DFT results

Compound, Space group, System, Theory, Remark, Result, expt.
Ce2Ir3PdSi4, P-4m2, P = 7.5 GPa, HSE12, -, total magnetic moment per atom 0.19 μB per atom, -
MgCuSSe, R3m, -, TASK, -, N(E) within ~0.2 eV of E_F 0.601 states/eV per atom, -
Sr3Sc4O9, R3, -, HSE06, doubtful: it includes the strain energy of another functional's geometry, formation energy -3.40 eV atom⁻¹, -
Ni6Cu5Al, Immm, -1% strain applied along the [010] axis, r²SCAN, -, longest Ni bond length in the first coordination shell 2.546 Å; mean transverse strain ε_trans 0.451 %, -
In4NPBi2, P3m1, -, PET-OMAD-S (machine-learned potential), -, volume 25.6 Å3/atom, -
wadsleyite (magnesium orthosilicate), -, -, PBEsol, -, electron effective mass m* 0.39 m₀, -
W5Se8, C2/m, -, PET-MAD-S 1.6 (machine-learned potential), -, formation energy -0.38 eV atom⁻¹, -
AuCd-type NbPt, -, shear strain of +1.2% between the [010] and [001] directions, LAK, -, N(E) within ~0.2 eV of E_F 0.812 states/eV per atom; average Fermi velocity 4.266 10⁵ m/s, -
Ca3YNP2, Immm, +1.5% strain applied along the [001] axis, PBEsol, -, computed direct band gap 0.728 eV, -
UPt, Cmcm, -, PBEsol, doubtful: a label or description may not fit the structure that was computed, total magnetic moment per atom 0.46 μB per atom, "saturation moment per atom = 0.1 μB (CrB type, approximate, magnetization)"
Co2LiSi, Fm-3m, -, LDA, -, N(E) within ~0.2 eV of E_F 0.576 states/eV per atom; average Fermi velocity 3.857 10⁵ m/s; shear modulus (VRH average) 133.5 GPa; VRH-averaged elastic modulus E 329.6 GPa; C11 359.3 GPa; C12 130.5 GPa, -
Mg2SnCdSe4, C2/m, +1.5% isotropic strain within the (010) plane, HSE06, -, a-axis lattice constant 13.59 Å; unit-cell edge length b 3.960 Å; cell length c 7.011 Å; density 5.322 g cm⁻³; average nearest-neighbor distance ⟨d_NN⟩ 2.796 Å; shortest Se–neighbor distance in the first coordination shell 2.741 Å, -